First-principles data

Sr2Pd5Ga3 (Ibam) was studied in r2SCAN, where its resistivity times mean free path along worst axis equals 34.6 ×10⁻¹⁶ Ω m².
Within r2SCAN, CaTaGe (P4/nmm) (remark: metallic, and in good metals electrons carry most of the heat) is found to have an electronic thermal conductivity by Wiedemann Franz at 300 K of 18 W/(m K), a bulk over shear modulus of 1.59, a longitudinal sound speed of 4.12 km/s, a transverse sound speed of 2.41 km/s, a mean sound speed of 2.67 km/s, a Debye temperature of 284 K and a minimum lattice thermal conductivity of 0.63 W/(m K).
Within r2SCAN, BiCuPdS3 (P2_12_12_1) is found to have an energy of formation of -0.44 eV per atom.
Within r2SCAN+rVV10, ordered Ta0.5Nb0.5S2 (Pm) is found to have a sizes of spin moments (with spin-orbit coupling, Nb) of 0.46 μB.
La3Pd2Al9 (Immm) was studied in r2SCAN, where its colour CIELAB (L*) equals 81, its colour CIELAB (a*) equals 1, its colour CIELAB (b*) equals 2 and its colour CIELAB (C*) equals 2.
Within r2SCAN, CuTiTeO6 (C2/c) is found to have a shear modulus of 47.8 GPa, a Young's modulus of 122 GPa, a Poisson ratio of 0.27, a density of 5.46 g/cm³, a hydrostatic bulk modulus of 76.0 GPa and a universal anisotropy index of 1.7.
CuC2S2O6F6 (P-1) was studied in r2SCAN+rVV10, where its mean field temperature equals 32 K, its Curie Weiss temperature equals -28 K, its magnon bandwidth equals 17 meV, its fastest magnon speed equals 11 km/s and its slowest magnon speed equals 0.35 km/s.
Within r2SCAN, K(H2SO4)(HSO4) (P2_1/c) is found to have an electron density of states mass of 0.57 m_e, an effective density of conduction states at 300 K of 1.1e+19 per cm³, a distance to the next conduction band of 0.96 eV, a hole mass of 23 m_e, a hole density of states mass of 17 m_e and an effective density of valence states at 300 K of 1.7e+21 per cm³.